Calculated properties

* *MoF$_6$ → *MoF$_5$ + *F on Mo(321) predosed with fluorine to 10.8 atoms nm⁻², 1.11 nm² of surface per periodic cell: harmonic transition-state theory on RPBE//rev-vdW-DF2 (remark: any barrier to entering the layer is left out; may be too fast, as any rise to the separated fragments isn't counted) log10 of the reaction probability per collision from the gas (300 °C, if the layer doesn't block it) -7.5
* reaction IrCp(CO)2* → Ir(CO)2* + (Cp)* on Ir(111) precovered with 5.6 NH per nm², 1.61 nm² of surface per periodic cell: harmonic transition-state theory on RPBE//rev-vdW-DF2 (remark: the layer has a lower arrangement that the search missed; the barrier may be too high, as the path starts above the reactants' lowest state; counts from the reactant's rearranged layer; the top may be too high, as its layer is in a higher form than the reactant's; the search may have missed a lower arrangement of the layer; no saddle was found on the path; may be too fast, as any rise to the separated fragments isn't counted) log10 of the reaction probability per collision from the gas (300 °C, if the layer doesn't block it) -21.6
* CH$_3$OH* → CH$_3$O* + H* on EtCp-precovered Rh(111) (1.9 EtCp/nm²), 1.57 nm² of surface per periodic cell: harmonic transition-state theory on optB88-vdW//rev-vdW-DF2 (remark: the same calculation in rev-vdW-DF2 missed its lab check on clean surfaces' barriers; any barrier to entering the layer is left out) log10 of the reaction probability per collision from the gas (300 °C, if the layer doesn't block it) -3.3